First-principles data

Compound  Space group  System  Functional  Remark  Result
lithium ytterbium silver phosphide LiYbAg2P2  P-3m1  -  DFT-PBEsol  doubtful: the average over energy may be far from the value at the Fermi level itself, and can even change the other way  electronic DOS in a window of about ±0.4 eV centered on the Fermi energy 1.873 states/eV per atom
PtIrCaSiGe  Pmm2  1 + 1 superlattice  DFT-HSE06  -  electronic DOS in a window of about ±0.4 eV centered on the Fermi energy 0.282 states/eV per atom
Ti-Co-Al compound TiCo2Al2  R3m  -  optPBE-vdW  -  electronic DOS in a window of about ±0.4 eV centered on the Fermi energy 0.994 states/eV per atom; spin polarization near EF -14.37 %; largest local magnetic moment (spin contribution) 0.670 μ_B
NbMo2  P-3m1  -  DFT-HSE06  -  electronic DOS in a window of about ±0.4 eV centered on the Fermi energy 0.443 states/eV per atom
Fe-Co-Zn-Ga compound FeCo4ZnGa2  P4/mmm  -  DFT (LDA)  -  electronic DOS in a window of about ±0.4 eV centered on the Fermi energy 0.658 states/eV per atom; spin polarization near EF -7.87 %; polycrystalline shear modulus in the Voigt-Reuss-Hill approximation 95.29 GPa; E_VRH 250.9 GPa; stiffness matrix element C11 393.4 GPa; stiffness matrix element C12 100.1 GPa
manganese cadmium selenide MnCdSe2  P-6m2  4 + 4 superlattice  DFT-PBEsol  not the ground state  electronic DOS in a window of about ±0.4 eV centered on the Fermi energy 0.421 states/eV per atom; spin polarization near EF -3.91 %; largest local magnetic moment (spin contribution) 3.892 μ_B
Al3Ni2CoPtRu  R3m  1 + 1 superlattice  DFT (LDA)  -  electronic DOS in a window of about ±0.4 eV centered on the Fermi energy 0.810 states/eV per atom; spin polarization near EF -30.97 %; largest local magnetic moment (spin contribution) 1.327 μ_B
A15 Ta3Ge  Pm-3n  -  DFT-PBEsol  -  electronic DOS in a window of about ±0.4 eV centered on the Fermi energy 0.934 states/eV per atom
UPt4Sn  F-43m  -  DFT (LDA)  -  electronic DOS in a window of about ±0.4 eV centered on the Fermi energy 1.528 states/eV per atom; spin polarization near EF 63.24 %; largest local magnetic moment (spin contribution) 1.829 μ_B
PbSeS  P4/mbm  1 + 1 superlattice  revTPSS  -  electronic DOS in a window of about ±0.4 eV centered on the Fermi energy 0.062 states/eV per atom
Ta-Ti-Co compound TaTiCo6  I4mm  1 + 1 superlattice  DFT-r2SCAN  doubtful  electronic DOS in a window of about ±0.4 eV centered on the Fermi energy 0.799 states/eV per atom; spin polarization near EF -67.93 %; largest local magnetic moment (spin contribution) 1.493 μ_B
BiNiRhSrSb  P4/nmm  1 + 1 superlattice  AM05  -  electronic DOS in a window of about ±0.4 eV centered on the Fermi energy 0.661 states/eV per atom